PBEsol on HSE06 geometries predicts that aluminum-site copper in corundum (Al2O3) (charge 0, spin 1, about C3 symmetry, nucleus: Cu with 6 O at 1.93 to 2.00 Å, part of the defect and with the most spin) (remark: transition-metal guests' couplings missed their lab check; the orbital term is left out, and may be large) has a dipolar ⁶³Cu hyperfine coupling A_dip (A∥ = A_iso + 2A_dip) of -3.83 MHz.
DD-PBE0 on HSE06 geometries gives silicon-site copper in low quartz (SiO2) (charge -1, spin 1, about C2 symmetry, nucleus: Cu with 4 O at 1.81 to 1.82 Å, part of the defect and with the most spin) (remark: transition-metal guests' couplings missed their lab check; the orbital term is left out, and may be large) a dipolar ⁶³Cu hyperfine coupling A_dip (A∥ = A_iso + 2A_dip) of 51.3 MHz.
PBEsol on HSE06 geometries predicts that copper on a lattice site in diamond cubic Si (Fd-3m) (charge 0, spin 1/2, about Cs symmetry, nucleus: Cu with 4 Si at 2.28 to 2.37 Å, part of the defect, 2.37 Å from the atom with the most spin) (remark: transition-metal guests' couplings missed their lab check; not the lowest state that a search found; not HSE06's ground state; a mean over unlike nuclei or directions; may be spin-contaminated; sensitive to the k-mesh; rough, as it's sensitive to the k-mesh; the orbital term is left out, and may be large) has a dipolar ⁶³Cu hyperfine coupling A_dip (A∥ = A_iso + 2A_dip) of -36.8 MHz.
PBEsol on HSE06 geometries gives Cu on Si's site in Si2N2O (Cmc21) (charge 0, spin 3/2, about C1 symmetry, nucleus: Cu with 1 O at 1.81 Å and 3 N at 1.87 to 1.89 Å, part of the defect and with the most spin) (remark: transition-metal guests' couplings missed their lab check; the orbital term is left out, and may be large) a dipolar ⁶³Cu hyperfine coupling A_dip (A∥ = A_iso + 2A_dip) of 23.5 MHz.
DD-PBE0 on HSE06 geometries predicts that hafnium-site copper in ordered Hf0.5Zr0.5O2 (Pc) (polar orthorhombic phase, Hf and Zr in alternate (001) planes, charge -2, spin 1/2, about C1 symmetry, nucleus: Cu with 5 O at 1.99 to 2.21 Å, part of the defect and with the most spin) (remark: transition-metal guests' couplings missed their lab check; the orbital term is left out, and may be large) has a dipolar ⁶³Cu hyperfine coupling A_dip (A∥ = A_iso + 2A_dip) of -287 MHz.
r2SCAN on HSE06 geometries predicts that Cu on Ti's site in rutile TiO2 (P42/mnm) (charge +2, spin 5/2, about C1 symmetry, nucleus: Cu with 6 O at 1.95 to 1.97 Å, part of the defect and with the most spin) (remark: transition-metal guests' couplings missed their lab check; a lower, rearranged state exists; the orbital term is left out, and may be large) has a dipolar ⁶³Cu hyperfine coupling A_dip (A∥ = A_iso + 2A_dip) of -4.53 MHz.
r2SCAN on HSE06 geometries gives silicon-site copper in 4H-SiC (4H polytype, charge +1, spin 1, on the hexagonal site of Si, about C1 symmetry, nucleus: Cu with 4 C at 2.00 to 2.02 Å, part of the defect, 2.01 Å from the atom with the most spin) (remark: transition-metal guests' couplings missed their lab check; the orbital term is left out, and may be large) a dipolar ⁶³Cu hyperfine coupling A_dip (A∥ = A_iso + 2A_dip) of -39.1 MHz.
DD-PBE0 on HSE06 geometries gives germanium-site copper in tetragonal GeO2 (charge -1, spin 1, about D2h symmetry, nucleus: Cu with 6 O at 1.94 to 1.96 Å, part of the defect and with the most spin) (remark: transition-metal guests' couplings missed their lab check; the orbital term is left out, and may be large) a dipolar ⁶³Cu hyperfine coupling A_dip (A∥ = A_iso + 2A_dip) of -14.9 MHz.